DFT results

Q: What does r²SCAN+rVV10 with HSE06 band edges give for R-3 ZnTiO3(10-14) on Pnma GdAlO3(100) (remark: 4f levels left out)?
A: The valence band lineup (ZnTiO3 measured from GdAlO3) is -0.317 eV and the conduction band lineup (ZnTiO3 measured from GdAlO3) is -2.39 eV.

Task: estimate the r²SCAN+rVV10 result for the interface between Pt (001) and TiO2 (100) (rutile structure) (remark: this method failed a lab check: a work of adhesion's change between two substrates).
Answer: ideal work of separation (W_sep) 0.870 J/m2, work of adhesion (lesser of the work of separation and twice the metal surface energy) 0.868 J/m2 and wetting angle θ 131 °

Task: estimate the r²SCAN+rVV10 with HSE06 band edges result for a bilayer with HfSeS on top of Mo0.75W0.25Te2.
Answer: conduction band lineup (HfSeS measured from Mo0.75W0.25Te2) -0.980 eV

Task: estimate the r²SCAN+rVV10 result for a rhombohedral MgCN2 (11-20)/trigonal SiO2 (10-10) junction, coincidence cell 2.
Answer: shortest interfacial contact distance 1.72 Å and interface dipole (ID) -2.04 eV

Task: estimate the r²SCAN result for a Be/amorphous ZrO2 gate stack (remark: a learned potential made the glass).
Answer: work function of the separated electrode 4.08 eV and work of separation with slabs frozen at the interface geometry 2.97 J/m2

Q: What does r²SCAN+rVV10 with HSE06 band edges give for P-4m2 HgCdTe2(100) [zincblende (110)] on P-4m2 AlInP2(112) [zincblende (110)]?
A: The valence band lineup (HgCdTe2 measured from AlInP2) is 0.574 eV and the conduction band lineup (HgCdTe2 measured from AlInP2) is -1.18 eV.

Task: estimate the r²SCAN+rVV10 result for an orthorhombic FeAl6 (100)/cubic C (110) junction.
Answer: shortest interfacial contact distance 1.99 Å

Task: estimate the r²SCAN+rVV10 with HSE06 band edges result for a cubic Ir3Ge7 (100) contact to tetragonal HgI2 (001) (remark: this method failed a lab check: a barrier's change between two metals on one substrate).
Answer: ΦBn 0.451 eV and ΦBp 1.32 eV

Q: What does r²SCAN give for melilite-type Ba2MgGe2O7?
A: The total magnetic moment per atom is 0.00 μB/atom.

Q: What does r²SCAN+rVV10 give for a trigonal Ta2C (10-10)/HfO2 (010) (Pbca) junction?
A: The shortest interfacial contact distance is 1.56 Å and the interface dipole (ID) is 1.28 eV.

Q: What does r²SCAN+rVV10 with HSE06 band edges give for a bilayer with BiOCl on top of PtTeSe?
A: The conduction band lineup (BiOCl measured from PtTeSe) is -0.125 eV.

Task: estimate the HSE06 with spin–orbit coupling result for GaAs/AlAs0.75P0.25 grown on GaAs0.875P0.125(001).
Answer: conduction band lineup (AlAs0.75P0.25 measured from GaAs) -0.0595 eV, valence band lineup (GaAs measured from AlAs0.75P0.25) 0.709 eV, calculated bandgap of GaAs 1.34 eV and calculated bandgap of AlAs0.75P0.25 1.98 eV